DFT results

According to HSE06 hybrid DFT, Ti6IrBi (space group Pm-3) (+1.5% biaxial strain in the (001) plane) has a lowest zone-center optical phonon frequency (negative if imaginary) of 90.14 cm^-1.
At the DFT (PBEsol) level, Na3AsSe4 (space group I-43m) shows a V/N of 24.2 Å3/atom.
According to r2SCAN meta-GGA, RbSnInBr6 (space group P312) has an effective mass of electrons of 0.93 m0.
According to DFT (PBEsol), diamond (C) (-1.2% uniaxial strain along [111]) (remark: without LO-TO splitting) has a highest Γ-point phonon frequency of 1345 cm^-1. Experimentally, unstrained C (diamond, Fd-3m) has a highest zone-centre phonon of 1332 cm⁻¹ (single crystal, Raman).